Q: What does r2SCAN meta-GGA give for monoclinic Ni3RhSi4 (Pm, #6)?
A: The lowest principal value of ρe-ph at 300 K from the r2SCAN functional is 20.21 μΩ·cm, the resistivity anisotropy ρ_max/ρ_min (r2SCAN) is 3.70, the electrical resistivity due to phonon scattering at 77 K, calculated with Ziman's formula and the r2SCAN functional is 8.08 μΩ·cm, the r2SCAN phonon-limited TCR at 300 K is 0.348 % per K, the Drude relaxation time at 300 K (r2SCAN) is 7.2 fs and the Drude plasma frequency calculated with r2SCAN is 4.26 eV.

Q: What does r2SCAN meta-GGA give for orthorhombic PtSi2 (Pnnm, #58)?
A: The lowest principal value of ρe-ph at 300 K from the r2SCAN functional is 16.57 μΩ·cm, the resistivity anisotropy ρ_max/ρ_min (r2SCAN) is 2.82, the electrical resistivity due to phonon scattering at 77 K, calculated with Ziman's formula and the r2SCAN functional is 3.83 μΩ·cm, the r2SCAN phonon-limited TCR at 300 K is 0.383 % per K, the Drude relaxation time at 300 K (r2SCAN) is 10.9 fs and the Drude plasma frequency calculated with r2SCAN is 4.07 eV.